Calculated properties

- alpha-quartz SiO2 (space group P3221), As on Si's site next to a vacancy of O, in its lowest form at each charge: HSE (remark: the supercell may bias an open shell's anisotropy; it may have changed its form; not checked against measurements) Fermi level above E_V at which the stable charge state changes between 0 and -1, with +2% biaxial strain in the (001) plane 5.328 eV
- gaseous Sb(OMe)3, name: trimethoxoantimony: ωB97M-V//ωB97X-D3(BJ) (remark: not checked against measurements) vertical IP 9.82 eV, IP_ad 9.13 eV, AEA 0.22 eV, anion vertical detachment energy 2.07 eV
- w-Zn₀.₆₇Mg₀.₃₃O(0001) capacitor (Al(111) electrodes, shorted, V = 0), 8 cation planes thick, ordered alloy with zigzag chains of the rarer cation, fcc Al strained to fit the film, single domain, at the interface that the polarization points toward: r2SCAN+rVV10 (remark: not checked against measurements; an electrode reconstructed; an interface reacted) O(film)–Al(electrode) contacts per unit interface area 22.0 per nm², minimum distance between O in the film and Al in the electrode 1.82 Å, average length of interfacial contacts between O atoms of the film and Al atoms of the electrode 1.86 Å, Zn(film)–Al(electrode) contacts per unit interface area 7.3 per nm², minimum distance between Zn in the film and Al in the electrode 2.73 Å, average length of interfacial contacts between Zn atoms of the film and Al atoms of the electrode 2.80 Å
- dissociation of ZnF(NH₂) into Zn(NH₂) and F in the gas phase: CCSD(T)//ωB97X-D3(BJ) (remark: not checked against measurements) ΔE_diss(0 K) 5.52 eV
- 6.25 cat.% Al + 3.12 cat.% Ce co-doped tetragonal Hf₀.₅Zr₀.₅O₂ (P42/nmc) with compensating O vacancies on 1.56% of O sites, stress-free, one quasi-random Zr15Hf14Al2CeO63 cell: r2SCAN+rVV10 (remark: this method missed its lab check; the tetragonal cell is distorted, and is tetragonal only on average; the cell is held, and may deform if free) direction-averaged clamped-strain static permittivity 34.1, ε_min^S (static, smallest principal value) 20.0, intermediate principal value of the clamped static dielectric tensor 40.1, ε_max^S (static, largest principal value) 42.1
- stepped W(110) surface with a single Ir adatom at a close-packed step: RPBE (remark: the same calculation in r2SCAN+rVV10 missed its lab check on metal adatoms) adsorption energy of the adatom attached to the step from the lower terrace, free-atom reference (negative = bound) -7.105 eV
- gas-phase reaction GaBr3 + HF → GaFBr2 + HBr: ωB97M(2)//PBE0-D3(BJ) (remark: not checked against measurements; the saddle lies below the separated products; the barrier from the reactants' complex may be much higher) enthalpy of activation, ΔH‡, at T = 298 K for a single step, with separated reactants as the zero of enthalpy 22.9 kJ mol⁻¹
- an interstitial O2 molecule in amorphous Ga-Zn oxide (Ga:Zn = 1:1), at a site beside a void where it rests at charge 0 as a triplet O2 molecule, with O bonded to no metal, and O bonded to no metal, Fermi level at the conduction band minimum, against O2 gas: HISS (remark: a learned potential made the glass; not checked against measurements, and a related check on crystals missed; without dispersion; one site in one model; includes a lasting rearrangement of the glass) defect formation energy E^f[X^q] for q = -2 -1.92 eV
- 4H-CSi, complex formed by a boron dopant on a silicon site and a boron dopant on a carbon site, 4H polytype, charge -1, spin 1/2, on the hexagonal site of Si and the quasi-cubic site of C, about Cs symmetry, nucleus: Si with 4 C at 1.89 to 1.92 Å, 3.05 Å from the atom with the most spin: DD-PBE0 on HSE06 geometries (remark: the isotropic part lacks core polarization) Fermi-contact hyperfine coupling a for silicon-29 -10.7 MHz, anisotropic ²⁹Si hyperfine constant b (A∥ = a + 2b) -2.47 MHz
- first transition state in the aqueous cleavage of the Hf-O bond of Hf(OH)3-OSi(OH)3 (a cluster model of a silicate of Hf) by HF with H3O⁺, 3 further explicit waters, etchant at 1 mol/L, its parts already together, a path on which the metal first binds the new group; at this point: Hf-F forms: ωB97M-V/SMD//B3LYP-D4 Wiberg bond order (WBO) of the hafnium–oxygen bond to the leaving group 0.81, IAO net charge q(Hf) of the central atom 1.81 e, q_IAO(leaving O) -0.94 e, bond order (Wiberg) of the nascent Hf–F bond 0.10
- bare Cu(111) against SiOCH (modelled by methylated amorphous SiO₂ with 2.8 Si-CH₃ and 1.4 OH per nm²), initial uptake of bis(ethylcyclopentadienyl)ruthenium after the inhibitor CF3COOH (100 Pa; a layer with a one-molecule gap in each cell wherever it stays), precursor at 10 Pa: transition-state theory on optB88-vdW//r2SCAN+rVV10 (no better than guessing on published processes) (remark: r2SCAN+rVV10 missed its lab check on sticking probabilities; first steps on ideal surfaces, not a film's selectivity; one patch of a glass that a learned potential made; the limits are for a further step that takes 1 s or no time; the slab may have a lower form; this approach missed its lab check on selectivity; uptake on Cu(111) is rough; uptake on SiOCH may be too high) lower limit of log_10[R_uptake(Cu(111))/R_uptake(SiOCH)] at 150 °C 7.6, upper limit of log10(R_Cu(111)/R_SiOCH) for uptake at 150 °C 18.1
- Ru-site In in amorphous Ru₅₀Ta₅₀, mean over sites: r²SCAN (remark: not checked against measurements; a learned potential made the glass; only 2 sites gave a value) ΔE_sub, reference: bulk In, bulk Ru 0.94 eV
- amorphous Al₂O₃ surface bearing 7.2 OH groups per nm², reaction acetone → C3H5O* + H* (as an enolate), 1.11 nm² cell: optB88-vdW//r2SCAN+rVV10 (remark: r2SCAN+rVV10 missed its lab check on barriers; a lower path may exist; one patch of a glass that a learned potential made; other bonds change too; the slab has a lower form) apparent activation energy relative to the separated reactants -0.02 eV
- wurtzite OZn (space group P6₃mc, No. 186), hafnium dopant on a zinc site, charge +2, no free-carrier scattering, 1e20 defects/cm³, averaged over directions: HSE06 (partly with r2SCAN force constants) + T-matrix and Boltzmann transport (remark: the same calculation in r2SCAN missed its lab check on dopants that give free carriers; the change in the bonds probably reaches beyond the atoms calculated) lattice thermal conductivity κ_L at 300 K in the mass-only approximation for defect scattering 35.1 W m⁻¹ K⁻¹
- a-Si₃N₄ with 4.3 NH₂/nm² and 4.3 NH/nm², reaction [C5H7O2]* + HfI4 → I* + [C5H7O2]HfI3 at a full inhibitor layer of acetylacetone (enol) (bound by Hacac + NH2* → C5H7O2* + NH3; 3.4 per nm²), 1.16 nm² cell: HSE06-D3(BJ)//r2SCAN+rVV10 (remark: not checked against measurements; a higher saddle may lie on the way; its edge-sharing tetrahedra may be unusually reactive; one patch of a glass that a learned potential made; the slab has a lower form) apparent activation energy relative to the separated reactants 2.24 eV, surface reaction barrier starting from the adsorbed state 3.96 eV
- amorphous ternary oxide containing indium and gallium in a mole ratio of 3 to 1, In atom (bonded to 6 O at 2.04 to 2.42 Å), defect-free, quenched sample 3: LAK on r2SCAN geometries (remark: such values missed their lab check, which had only other elements; a learned potential made the glass) ¹¹⁵In nuclear quadrupole coupling constant (C_Q) -278 MHz
- gaseous SiCl2I⁻, singlet, anion of: dichloroiodosilyl radical: ωB97X-D3(BJ) harmonic wavenumber of normal mode 1 of 6 in order of increasing frequency 113 cm⁻¹, harmonic wavenumber of normal mode 2 of 6 in order of increasing frequency 116 cm⁻¹, harmonic wavenumber of normal mode 3 of 6 in order of increasing frequency 188 cm⁻¹, harmonic wavenumber of normal mode 4 of 6 in order of increasing frequency 304 cm⁻¹, harmonic wavenumber of normal mode 5 of 6 in order of increasing frequency 411 cm⁻¹, harmonic wavenumber of normal mode 6 of 6 in order of increasing frequency 439 cm⁻¹
- gaseous Ti(NH2)4, name: tetraamidotitanium: B2GP-PLYP-D3(BJ)//ωB97X-D3(BJ) (remark: not checked against measurements) IP_ad 8.03 eV, AEA 0.08 eV, anion vertical detachment energy 0.60 eV
- hexafluorobutadiene adsorbed on hydroxylated monoclinic HfO2(-111), with 2.3 terminal OH and 2.3 bridging OH per nm², coverage 0.76 per nm², intact: ωB97M-V//r2SCAN+rVV10 (remark: not checked against measurements; a bond of the surface opens) E_ad (negative values indicate attraction to the surface) -1.22 eV
- cubic zinc-blende ZnO with 25% of the cations substituted by Be, stress-free, one quasi-random Zn36Be12O48 cell: HSE06 on r2SCAN+rVV10 geometries (remark: not checked against measurements) energy relative to the wurtzite phase 18.6 meV per formula unit
- F⁻ attack on SiF₃–OB(OH)₂ with Si–O bond rupture in water (molecular model of borosilicate glass), 3 further explicit waters, etchant at 1 mol/L, associative path: ωB97M-V/SMD//B3LYP-D4 (remark: this method missed its lab check) relative Gibbs energy of the pre-reactive complex (25 °C, separated reactants as zero) 13.5 kJ mol⁻¹, free-energy difference at 25 °C (first intermediate, an adduct, minus separated reactants) -39.7 kJ mol⁻¹, ΔG of TS2 vs. separated reactants (Si–O formation, 25 °C) -22.1 kJ mol⁻¹, Gibbs free energy of the second intermediate (adduct) relative to the separated reactants at 25 °C -37.3 kJ mol⁻¹, Gibbs free energy change at 25 °C from the separated reactants to the third transition state (3 H transfers) -1.8 kJ mol⁻¹, Int3 adduct free energy vs. free reactants (25 °C) -25.0 kJ mol⁻¹
- Si₀.₅Ge₀.₅(100)-(2×1):Cl surface (one Cl on each dimer atom) with 13.1 O per nm² then adsorbed, reaction O(g) → O(surface), 1.23 nm² cell: rev-vdW-DF2//r2SCAN+rVV10 (remark: r2SCAN+rVV10 missed its lab check on metals; a rebuilt layer, which a real surface needn't reach; one random arrangement of the alloy) mean differential reaction energy over the range from zero to this coverage -6.79 eV
- Cl/Ni(111) with 9.6 Cl atoms nm⁻² adsorbed on the originally clean surface, 0.62 nm² cell: r2SCAN+rVV10 (remark: from a provisional projection) bond-averaged Cl–Ni ICOHP for added Cl with 3-fold Ni coordination in an fcc hollow -1.55 eV, mean ICOBI per Cl–Ni bond for Cl adsorbed in an fcc hollow and coordinated to 3 Ni 0.23
- clean Ru(0001) surface, tetrakis(dimethylamido)titanium adsorbed, 1.01 nm² cell: transition-state theory on optB88-vdW//r2SCAN+rVV10 (remark: not checked against measurements; crowded by its periodic images) activation energy for molecular desorption from the Arrhenius equation at 250 °C 2.97 eV, lg(k_des/s⁻¹), molecular desorption, T = 150 °C -11.5, lg(k_des/s⁻¹), molecular desorption, T = 250 °C -4.8, lg(k_des/s⁻¹), molecular desorption, T = 350 °C -0.2, lg(k_des/s⁻¹), molecular desorption, T = 450 °C 3.1
- gas-phase reaction TiPh(NMe2)3 → Ti(NMe2)3 + Ph: CCSD(T)//PBE0-D3(BJ) (remark: not checked against measurements) bond dissociation enthalpy, ΔH_298 338.5 kJ mol⁻¹
- Al₃Nb (space group I4/mmm, No. 139), magnesium dopant on an aluminum site, the 4d Al site, D022 structure: r²SCAN Ω_rel (supercell size: 256 sites) 4.8 Å3, d_min(defect–Al) 2.73 Å, Bader charge on the Mg point-defect atom 1.54 e
- Si(111) with every top Si atom bearing a single F, etch step F2(g) → F (on a further Si) + F (on its neighbour Si and a further Si), with the surface's Si-Si parted (the first reaction of F2 near the Si-Si back bond of (*Si)2SiF2; once the site has reacted with 1 F2), 1.15 nm² cell: r2SCAN+rVV10 (remark: an adsorbed atom starts beneath the surface) ZPE correction to E_a (from the adsorbed state) -0.03 eV, ZPE correction to E_TS (referenced to separated reactants) -0.01 eV, ZPVE correction to the adsorption energy before reaction 0.02 eV, zero-point correction to ΔE_r, infinitely separated reactants to product 0.06 eV
- a-SiCN:H with 39 at.% H (modeled as Si₃₆N₂₂C₂₈H₅₄), reaction Si-H + HF → Si-F + H2 of one molecule with one Si-H bond, at one 1.5 Å bond picked for a low product, with the attacked Si bonded to 1 H, 2 N and 1 C, and the leaving H to 1 Si, at the transition state: r2SCAN+rVV10 (remark: the glass is a bond-switching model) net Bader charge of the silicon atom under attack 2.96 e, Bader charge of the leaving hydrogen -0.46 e, q_Bader(F of the molecule) -0.78 e, Bader charge on the transferred H atom 0.40 e
- SiHI3 adsorbed on Si-terminated tetragonal MoSi2(112): detailed balance with unit sticking on r2SCAN+rVV10//rev-vdW-DF2 (remark: the same calculation in rev-vdW-DF2 missed its lab check on binding energies; a pose with a barely broken bond is lower; some starts fell apart, so it may be short-lived) log10 of the desorption rate constant in s⁻¹ at 200 °C 9.7, log10 of the desorption rate constant in s⁻¹ at 300 °C 10.9, log10 of the desorption rate constant in s⁻¹ at 400 °C 11.8
- amorphous ternary oxide containing indium and gallium in a mole ratio of 1 to 5, Ga atom (bonded to 4 O; 3.07 Å from the defect) at interstitial H (charge -1; as a hydroxyl; nearest metals Ga at 2.6 Å, Ga at 2.6 Å, In at 2.8 Å, Ga at 3.1 Å and Ga at 3.1 Å): r²SCAN (remark: not checked against measurements; a learned potential made the glass; metals trap two of the electrons, and in HSE06 such forms are almost never as stable as charge +1; without the cell's charged background, about 0.2 eV higher per unit of positive charge; with the core hole its sign may differ) Ga 1s XPS binding energy shift (initial-state approximation) referenced to the mean of all Ga sites in the defect-free film 0.15 eV, change in the atom's initial-state Ga 1s binding energy on introducing the defect 0.14 eV
- PbS (space group Fm3̄m, No. 225), shear displacement of 1/2[11̄0] across the (111) slip plane: r²SCAN (remark: not checked against measurements; the crystal is soft or unstable, so it depends on the cell's height) unstable stacking fault energy γ_usf with relaxation only normal to the slip plane 514 mJ/m², fraction of the full slip at which the generalized stacking fault energy peaks, relaxed only along the normal 0.5, maximum restoring stress, relaxation along the plane normal only 4.08 GPa
- amorphous In-Ga-Zn oxide (In:Ga:Zn = 2:1:1), O atom (bonded to 1 In, 2 Ga and 1 Zn at 1.91 to 2.62 Å), defect-free, quenched sample 6: r2SCAN with semicore states (remark: such values missed their lab check; a learned potential made the glass) NQCC C_Q for ¹⁷O 2.86 MHz